First-principles data

Calculations on Fe dopant on the Si lattice site at the Shockley partial with 90° between its line and Burgers vector in silicon (Fd-3m) (Burgers vector 1/6⟨112⟩, line along ⟨110⟩, glide plane (111), core structure: glide set, with the double-period reconstruction, one defect per 15.4 Å of line) with r²SCAN (remark: this method missed its lab check) yield a defect–dislocation binding energy for q = -1, positive for attraction of 0.95 eV and a defect–dislocation binding energy for q = 0, positive for attraction of 0.98 eV.

With dielectric-dependent r²SCAN hybrid on r²SCAN geometries, we obtain for the Si vacancy at the Si-core 90° Shockley partial in the basal plane of silicon carbide (P63mc) (4H polytype, Burgers vector 1/3⟨1-100⟩, line along ⟨11-20⟩, glide plane (0001), core structure: glide set, with the double-period reconstruction, one defect per 12.3 Å of line) (remark: the same calculation in r2SCAN missed its lab check in Si; a neighbour fills the vacancy at the core or in the bulk) a defect–dislocation binding energy for q = +1, positive for attraction of 3.54 eV.

Calculations on Cr on Ga's site at the As core of the 90° Shockley partial in GaAs (F-43m) (Burgers vector 1/6⟨112⟩, line along ⟨110⟩, glide plane (111), core structure: glide set, with the double-period reconstruction, one defect per 16.0 Å of line) with r²SCAN (remark: this method missed its lab check in Si; includes the potential of a charged line, which depends on the cell) yield a defect–dislocation binding energy for q = -1, positive for attraction of 1.25 eV.

With HSE06 on r²SCAN geometries, we obtain for Ni interstitial at the c-screw threading dislocation of gallium nitride (P63mc) (b = [0001], u = [0001], lowest-energy core of those found, linear defect density 1/(10.4 Å)) (remark: the same calculation in r2SCAN missed its lab check in Si) a defect–dislocation binding energy for q = +1, positive for attraction of 3.45 eV and a defect–dislocation binding energy for q = 0, positive for attraction of 4.09 eV.